tetragonal ScSbO4 (I4_1/a) by r2SCAN+rVV10 -> electron effective mass 0.50 electron masses